r2SCAN run on Rb2Eu(CO3)2 [R-3m] finished: first-neighbor distance r(C–O) = 1.29 Å, first-neighbor distance r(Eu–O) = 2.47 Å, first-neighbor distance r(Rb–O) = 2.95 Å
r2SCAN run on Ta4Nb2Zn3C3 [C2/c, no. 15] finished: first-neighbor distance r(Ta–C) = 2.15 Å, first-neighbor distance r(Nb–C) = 2.20 Å, first-neighbor distance r(Ta–Zn) = 2.80 Å
r2SCAN run on Ti4AlSnC2 [P-6m2, no. 187] finished: first-neighbor distance r(Ti–C) = 2.12 Å, first-neighbor distance r(Ti–Al) = 2.88 Å, first-neighbor distance r(Ti–Sn) = 2.95 Å
r²SCAN+rVV10 run on C10S2Cl6 [Pc, no. 7] finished: closest C–C contact distance = 1.38 Å, first-neighbor distance r(C–Cl) = 1.71 Å, first-neighbor distance r(C–S) = 1.74 Å
r2SCAN run on Zr2Pt2In [P4/mbm, no. 127] finished: first-neighbor distance r(Zr–Pt) = 2.75 Å, first-neighbor distance r(Pt–In) = 2.97 Å
r2SCAN run on Mg14CrBi [Amm2, no. 38] finished: closest Mg–Mg contact distance = 3.10 Å, first-neighbor distance r(Mg–Cr) = 3.12 Å, first-neighbor distance r(Mg–Bi) = 3.15 Å
r2SCAN run on KBa3TaO6 [R-3c, no. 167] finished: first-neighbor distance r(Ta–O) = 2.02 Å, first-neighbor distance r(K–O) = 2.63 Å, first-neighbor distance r(Ba–O) = 2.76 Å
r2SCAN run on BaCaCu2 [Amm2, no. 38] finished: closest Cu–Cu contact distance = 2.46 Å, first-neighbor distance r(Ca–Cu) = 2.93 Å, first-neighbor distance r(Ba–Cu) = 3.33 Å